First-principles data

Q: What does PBEsol on HSE06 geometries give for a Sr<sub>Hf</sub> center in hafnium zirconate (HfZrO<sub>4</sub>) (space group Pc) (polar o-phase, (001) planes stacked Hf/Zr/Hf/Zr, q = -1, spin state S = 1/2, local symmetry ~C1) (remark: this charge is never the stable one)?
A: The total spin population on the Hf atoms is -0.01 electrons, the total spin population on the O atoms is 0.99 electrons, the total spin population on the Sr atoms is 0.02 electrons and the total spin population on the Zr atoms is 0.00 electrons.

Q: What does r²SCAN on HSE06 geometries give for the Li<sub>i</sub>–Sr<sub>Hf</sub> complex in m-hafnium(IV) oxide (charge state 0, total spin 1/2, approximate point group C1) (remark: this charge is never the stable one)?
A: The total spin population on the Hf atoms is -0.03 electrons, the total spin population on the Li atoms is 0.00 electrons, the total spin population on the O atoms is 1.02 electrons and the total spin population on the Sr atoms is 0.01 electrons.

Q: What does DD-PBE0 on HSE06 geometries give for a Sb<sub>Hf</sub> center in hafnon (hafnium(IV) silicate) (charge state 0, S = 1/2, approximately D<sub>2d</sub> symmetry) (remark: this charge is never the stable one)?
A: The total spin population on the Hf atoms is 0.00 electrons, the total spin population on the O atoms is 0.61 electrons, the total spin population on the Sb atoms is 0.36 electrons and the total spin population on the Si atoms is 0.03 electrons.